DFT results

atomistic model 2 of SiO2 on the basal planes of 4H-SiC, C atom (bonded to 4 Si at 1.74 to 1.84 Å; 2.2 Å from the defect's centre; 1.8 Å into the 4H-SiC from the interface at the Si face (0001) of 4H-SiC) at a C dangling bond (backed by three Si, a C adatom over a second-layer C) (charge 0; spin moment 1 μB; 0.4 Å into the amorphous SiO2 from the interface at the Si face (0001) of 4H-SiC) in a stack by HSE06 ΔSCF (remark: atoms' shifts narrowly missed their lab check; one small model of the interface; the mean of any spin-split line) → ΔBE (C 1s, same atom, with defect minus without) 0.26 eV
β-Si3N4(0001) with 6.0 NH2 and 6.0 NH per nm², C atom (in CH5AlN; bonded to 3 H and Al) of the adsorbed product of the step N-AlMe2* + NH3 → N-AlMe(NH2)* + CH4 (earlier: AlMe3 monomer binds at N-H and loses Me as CH4), coverage 0.67 per nm² by HSE06 ΔSCF on r2SCAN+rVV10 geometries (remark: not checked against measurements; the product may have lower forms) → C 1s core-level shift (CLS) referenced to C coordinated by 3 H and Al in the free AlMe3 molecule -2.07 eV
adsorbate-free Mo(110), C atom (in C10H14CuO4; bonded to O and 2 C, and to 2 Mo of the surface) of the adsorbed product of the step Cu(acac)2 → Cu(acac)* + acac*, coverage 0.89 per nm² by PBEsol ΔSCF on r2SCAN+rVV10 geometries (remark: not checked against measurements; the product may have lower forms) → work-function-corrected C 1s binding energy shift vs. C with 4 bonded H neighbours in CH4 vapour (Φ of the adsorbate-free surface added) -0.39 eV
am-SiO2 with a surface concentration of 4.1 Si-CH3 moieties per nm², C atom (bonded to 3 H and N; one of 2 alike) of intact adsorbed 1,3-dimethylimidazol-2-ylidene, coverage 0.69 per nm² by r2SCAN ΔSCF on r2SCAN+rVV10 geometries (remark: not checked against measurements; one small patch, and a learned potential made the glass) → core-level C 1s binding-energy shift (relative to C bonded to 3 H and N in gaseous IMe) -0.46 eV, initial-state part of the C 1s shift (relative to C bonded to 3 H and N in gaseous IMe) 0.57 eV, final-state (screening) part of the C 1s shift (relative to C bonded to 3 H and N in gaseous IMe) -1.03 eV
bare monoclinic ZrO2(-111), C atom (bonded to 3 H and N; one of 4 alike) of intact adsorbed SiMe2(NMe2)2, coverage 0.75 per nm² by PBEsol ΔSCF on r2SCAN+rVV10 geometries (remark: not checked against measurements) → C 1s core-electron binding energy shift (ΔCEBE) from C with 3 H and one N as bonded neighbors in an isolated Me2Si(NMe2)2 molecule -0.10 eV
bare Si(100), with buckled dimers (p(2×2)), C atom (bonded to 3 H and Al) of intact adsorbed AlHMe2, coverage 0.85 per nm² by PBEsol ΔSCF on r2SCAN+rVV10 geometries (remark: not checked against measurements; at best metastable, as a reacted form is lower) → core-level C 1s binding-energy shift (relative to C bonded to 3 H and Al in gaseous AlHMe2) -0.67 eV
OH-terminated m-HfO2(-111) (terminal OH: 2.3 nm⁻², bridging OH: 2.3 nm⁻²), C atom (in C6H17HfN2; bonded to 3 H and N; one of 2 alike) of the adsorbed product of the step O-Hf(NEtMe)3* → O-HfH(NEtMe)2* + MeN=CHMe (earlier: Hf(NEtMe)4 binds at O-H and loses NEtMe as HNEtMe), coverage 0.76 per nm² by PBEsol ΔSCF on r2SCAN+rVV10 geometries (remark: not checked against measurements; the product may have lower forms) → carbon 1s core-level shift (CLS) from the C site with 3 H and one N as nearest neighbours in an isolated Hf(NEtMe)4 molecule -0.21 eV
adsorbate-free Ru(0001), C atom (bonded to 3 H and C) of intact adsorbed EtI, coverage 0.99 per nm² by r2SCAN ΔSCF on r2SCAN+rVV10 geometries (remark: not checked against measurements; at best metastable, as a reacted form is lower) → core-level C 1s binding-energy shift (relative to C bonded to 3 H and C in gaseous EtI, after adding the adsorbate-free surface's work function) -1.22 eV, initial-state part of the C 1s shift (relative to C bonded to 3 H and C in gaseous EtI, after adding the adsorbate-free surface's work function) 1.01 eV, final-state (screening) part of the C 1s shift (relative to C bonded to 3 H and C in gaseous EtI, after adding the adsorbate-free surface's work function) -2.23 eV
hydroxylated α-Al2O3 (0001) facet with bridge-bonded OH at a surface concentration of 15.3/nm², C atom (in C8H8O2Ru; bonded to H, 2 C and Ru; C-C 1.43 to 1.52 Å, C-Ru 2.25 Å; one of 2 alike) of the adsorbed product of the step Ru(chd)(CO)3 → Ru(chd)(CO)2* + CO (chd = 1,3-cyclohexadiene), coverage 0.73 per nm² by PBEsol ΔSCF on r2SCAN+rVV10 geometries (remark: not checked against measurements; the product may have lower forms) → core-level C 1s binding-energy shift (relative to C bonded to H, 2 C and Ru in gaseous Ru(chd)(CO)3, 1.43, 1.51 and 2.22 Å from its heavy neighbours) -1.63 eV
amorphous InGaZnO4 with 6.9 OH groups/nm², C atom (in C6H17N2OZr; bonded to 2 H, N and C; one of 2 alike) of the adsorbed product of the step O-Zr(NEtMe)3* + H2O → O-Zr(NEtMe)2(OH)* + HNEtMe (earlier: Zr(NEtMe)4 binds at O-H and loses NEtMe as HNEtMe), coverage 0.86 per nm² by PBEsol ΔSCF on r2SCAN+rVV10 geometries (remark: not checked against measurements; one small patch, and a learned potential made the glass; the surface is metastable, as it has a lower form; the product may have lower forms) → core-level C 1s binding-energy shift (relative to C bonded to 2 H, N and C in gaseous Zr(NEtMe)4) -0.29 eV
adsorbate-free Rh(111), C atom (in CH3; bonded to 3 H, and to 3 Rh of the surface) of the adsorbed product of the step InMe3 → InMe2* + Me*, coverage 1.01 per nm² by RPBE ΔSCF on r2SCAN+rVV10 geometries (remark: not checked against measurements; the product may have lower forms) → shift in carbon 1s binding energy from that of carbon bonded to 3 H and In in trimethylindium vapour, on adding the work function of the surface without the adsorbate -0.31 eV
4H-carborundum (space group No. 186), complex formed by a fluorine-on-carbon substitution and a phosphorus-on-silicon substitution, 4H polytype, charge +2, on the C site with 4 Si at 1.89 Å and the Si site with 4 C at 1.89 to 1.90 Å, atom: C with 1 P at 1.87 Å and 3 Si at 1.90 to 1.91 Å, 1.9 Å from the defect by PBEsol ΔSCF on r2SCAN geometries (remark: such values missed their lab check) → C 1s core-level shift relative to the same site in the perfect crystal 1.25 eV, C 1s BE shift referenced to the mean over C sites in the pristine host 1.28 eV
H/Si0.5Ge0.5(100)-(2×1) with two H per dimer, one on each atom, C atom (in C5H9O2; bonded to H, O and 2 C) of reacted acetylacetone (enol) (turned into C5H9O2 (with H from the slab, on Si)), coverage 0.82 per nm² by HSE06 ΔSCF on r2SCAN+rVV10 geometries (remark: not checked against measurements; one random arrangement of the alloy; other products may be lower) → C 1s binding energy shift vs. gas-phase acetylacetone (reference C bonded to O and 2 C, bond lengths to non-H atoms 1.31, 1.38 and 1.49 Å) -2.00 eV
clean RuAl(110), C atom (bonded to H and 2 C; one of 4 alike) of intact adsorbed MgCp2, coverage 1.00 per nm² by r2SCAN ΔSCF on r2SCAN+rVV10 geometries (remark: not checked against measurements; partly dissociated, with a bond stretched by over 18%; at best metastable, as a reacted form is lower) → core-level C 1s binding-energy shift (relative to C bonded to H, 2 C and Mg in gaseous MgCp2, after adding the adsorbate-free surface's work function) -1.33 eV, initial-state part of the C 1s shift (relative to C bonded to H, 2 C and Mg in gaseous MgCp2, after adding the adsorbate-free surface's work function) 1.41 eV, final-state (screening) part of the C 1s shift (relative to C bonded to H, 2 C and Mg in gaseous MgCp2, after adding the adsorbate-free surface's work function) -2.74 eV
distorted cubic TaN(100) without adsorbates, C atom (bonded to 3 H and C; one of 2 alike) of intact adsorbed acetylacetone (enol), coverage 0.65 per nm² by RPBE ΔSCF on r2SCAN+rVV10 geometries (remark: not checked against measurements; the thin slab distorts; the surface is metastable, as it has a lower form; the slab is probably too thin, so it may be 0.4 eV off; at best metastable, as a reacted form is lower) → core-level C 1s binding-energy shift (relative to C bonded to 3 H and C in gaseous Hacac, 1.49 Å from its heavy neighbour, after adding the adsorbate-free surface's work function) -2.63 eV